First-principles data

We ran DFT-PBEsol on Lu₃NiGa₂Al₃ [P-62m] and found that its density of states within about 0.2 eV of the Fermi level is 0.272 states/eV per atom.

We ran EV93 on W3Co3Pt2 [Pmm2] and found that its density of states within about 0.2 eV of the Fermi level is 0.819 states/eV per atom, its spin polarisation near the Fermi level is -32.70 % and its largest spin moment on one atom is 1.749 μB.

We ran optPBE-vdW on TiSnSSe₃ [Cm] and found that its density of states within about 0.2 eV of the Fermi level is 0.274 states/eV per atom.

We ran TM on PbRhF₆ [R-3m] (at the lattice parameters of BaRhF₆) and found that its density of states within about 0.2 eV of the Fermi level is 0.717 states/eV per atom, its spin polarisation near the Fermi level is -97.09 % and its largest spin moment on one atom is 0.647 μB.

When CdZn5Ga4 [R-3m] is calculated with DFT-HSE06, the density of states within about 0.2 eV of the Fermi level is 0.230 states/eV per atom.

We ran optB88-vdW on a two-dimensional structure of MoReS₄ (+3% in-plane biaxial strain) and found that its density of states within about 0.2 eV of the Fermi level is 0.503 states/eV per atom, its energy relative to the unstrained cell is 12.47 meV/atom and its mean in-plane stress, positive in tension is 2.194 N/m.

When TaNbW₆ [P4/mmm] (+3% biaxial strain parallel to (001)) is calculated with DFT-r2SCAN (remark: doubtful: the k-mesh, or the interpolation on it, may be too coarse), the density of states within about 0.2 eV of the Fermi level is 0.380 states/eV per atom.

When VO₂ (vanadium dioxide) [Fmm2] is calculated with DFT (LDA) (remark: doubtful: the cell isn't fully relaxed), the density of states within about 0.2 eV of the Fermi level is 0.716 states/eV per atom, the mean Fermi velocity is 1.777 10⁵ m/s, the spin polarisation near the Fermi level is -35.86 % and the largest spin moment on one atom is 0.378 μB.

When NbSiC2 [R3m] is calculated with DFT (LDA), the density of states within about 0.2 eV of the Fermi level is 0.471 states/eV per atom and the mean Fermi velocity is 3.283 10⁵ m/s.

When ZrN (zirconium nitride) [P6₃/mmc] is calculated with LAK (remark: doubtful: the k-mesh, or the interpolation on it, may be too coarse), the density of states within about 0.2 eV of the Fermi level is 0.270 states/eV per atom and the mean Fermi velocity is 4.824 10⁵ m/s.

When Pb₄Ge₃Sn [Cmm2] (+1% biaxial strain parallel to (100)) is calculated with AM05, the density of states within about 0.2 eV of the Fermi level is 0.278 states/eV per atom.

When ε-dititanium nitride (+1.2% biaxial strain parallel to (110)) is calculated with DFT-r2SCAN, the density of states within about 0.2 eV of the Fermi level is 0.467 states/eV per atom, the energy relative to the unstrained cell is 5.048 meV/atom and the mean in-plane stress, positive in tension is 5.571 GPa.

We ran DFT-PBEsol on Heusler FeCo₂Ge [Fm-3m] (remark: doubtful: the average over energy may be far from the value at the Fermi level itself, and can even change the other way) and found that its density of states within about 0.2 eV of the Fermi level is 1.237 states/eV per atom.

When NbSn2S6 [C2/m] (+1.5% uniaxial strain along [001]) is calculated with HSE06+D3(BJ), the density of states within about 0.2 eV of the Fermi level is 0.110 states/eV per atom.

We ran DFT-PBEsol on Lu₃InC [Pm-3m] (-0.8% biaxial strain parallel to (110)) and found that its density of states within about 0.2 eV of the Fermi level is 0.141 states/eV per atom, its energy relative to the unstrained cell is 2.032 meV/atom and its mean in-plane stress, positive in tension is -1.812 GPa.

We ran HSE12 on Cu₂In₃Sn₂ [C2/m] and found that its density of states within about 0.2 eV of the Fermi level is 0.309 states/eV per atom.